Task: estimate the r2SCAN result for the Ga_Sn defect (next to 3 Ge and 1 Si) in SnGeSi [P3m1] (12.5% Ga-doped).
Answer: density of states within about 0.4 eV of the Fermi energy 0.109 states/eV per atom

Task: estimate the PET-OMat-S (machine-learned potential) result for TaNb2C3 [P-3m1].
Answer: c44 199.9 GPa, ν (Hill average) 0.263, longitudinal sound velocity v_l (polycrystalline) 7.243 km s⁻¹, transverse elastic wave velocity in the polycrystal 4.106 km s⁻¹ and Debye characteristic temperature from elastic data 604.5 K

Task: estimate the AM05 result for Hf4N3 [I4/mmm].
Answer: density of states within about 0.4 eV of the Fermi energy 0.426 states/eV per atom

Q: What does PBE give for a (100) slab of orthorhombic BiF3 (d_slab = 9.8 Å)?
A: The ⟨d_NN⟩ is 2.185 Å, the z_max − z_min of the slab's atomic positions is 9.048 Å and the shortest nearest-neighbor distance is 2.086 Å.

Q: What does PET-MAD-S 1.6+D3(BJ) (machine-learned potential) give for YScInN3 [I4mm]?
A: The incompressibility is 179 GPa.

Task: estimate the PBE result for CsRbSnBr2Cl4 [I-4m2].
Answer: mass per unit volume 3.404 g/cc, ⟨d_NN⟩ 2.809 Å, length of lattice vector a 7.654 Å, c 10.64 Å, ⟨d_NN⟩ for Br 2.633 Å and ⟨d_NN⟩ for Cl 2.482 Å

Q: What does MACE-MPA-0 (machine-learned potential) give for RuGe2 [Fm-3m]?
A: The formation energy is -0.05 eV per atom.

Task: estimate the HSE06@PBE result for the (11-20) surface of InAlPAs [P3m1] (4.1 Å film).
Answer: VBM depth below vacuum 6.03 eV

Task: estimate the LDA result for a (100) slab of ThCr2Si2-type BaPd2As2 (d_slab = 8.9 Å).
Answer: density of states within about 0.2 eV of the Fermi energy 0.394 states/eV per atom

Q: What does PBEsol give for the neutral V_Hf defect (site 3 of 3) in HfZrN2 [Pm] (pure-element reservoirs, 24-atom supercell)?
A: The formation enthalpy is 3.03 eV.

Q: What does PET-MAD-S 1.6 (machine-learned potential) give for a (101) slab of PtCuAl4 [P4/mmm] (d_slab = 13.4 Å)?
A: The γ_surf is 1.22 J m-2.

Q: What does PBEsol give for In substituting for Sb in rhombohedral Sb [R-3m] (1 in 32) (remark: doubtful: it includes the strain energy of another functional's geometry)?
A: The substitution energy is 0.17 eV.